crystal, space group, system, theory, result
tetragonal Cs2ZnCl2Br2, I4/mmm, using the Cs2CdCl2Br2 cell parameters, r2SCAN, "lowest optical phonon frequency at Γ (imaginary shown as negative) -110.0 cm⁻¹; one-third of the trace of the high-frequency dielectric tensor 2.835; n_avg (long-wavelength limit, mean over directions) 1.684; Δn (ne − no) -0.040"
ScCuSe2, P-3m1, -, MACE-MPA-0+D3(BJ) (machine-learned potential), lowest optical phonon frequency at Γ (imaginary shown as negative) 64.19 cm⁻¹
orthorhombic Ga4PNSb2, Amm2, -, r2SCAN, lowest optical phonon frequency at Γ (imaginary shown as negative) 48.21 cm⁻¹
Bi2OS2, P4/nmm, -, HSE06+D3, lowest optical phonon frequency at Γ (imaginary shown as negative) 15.91 cm⁻¹